Formula  Space group  System  Theory  Result
(10$\bar{1}$4)-oriented La$_2$ZnSnO$_6$ surface  R$\bar{3}$, No. 148  terminated by 2 O over La$_2$ZnSnO$_2$  r2SCAN meta-GGA  outer atoms move out from slab middle (O) -0.19 Å
alpha-FeSO4  Cmcm  (112) surface, ending in O over O  r2SCAN+U  outer atoms move out from slab middle (O) 0.17 Å
(100)-oriented BiAsTe$_3$ surface  P2$_1$/m, No. 11  terminated by Te over AsTe  r2SCAN+rVV10  outer atoms move out from slab middle (Te) 0.01 Å
antimony pentafluoride (SbF$_5$)  C2/c, No. 15  (510) facet, terminated by F (out of 5 F) over 2 F (out of 5 F), 3 F (out of 5 F), 2 Sb, 4 F (out of 5 F) and 5 F  r2SCAN+rVV10  outer atoms move out from slab middle (F) 0.01 Å
Na3HoCl6  P21/c  (10-1) surface, ending in Cl over Cl  r2SCAN+rVV10  outer atoms move out from slab middle (Cl) -0.09 Å
SrRuO4  I41/a  (101) surface, ending in Sr over O  r2SCAN meta-GGA  outer atoms move out from slab middle (Sr) -0.33 Å
(100)-oriented Ba$_4$InNbO$_8$ surface  Cmmm, No. 65  terminated by 2 O over Ba$_4$InNbO$_4$  r2SCAN meta-GGA  outer atoms move out from slab middle (O) -0.15 Å
rubidium trisulfide (Rb$_2$S$_3$)  Cmc2$_1$, No. 36  (010) facet, terminated by S over 2 S  r2SCAN+rVV10  outer atoms move out from slab middle (S) -0.02 Å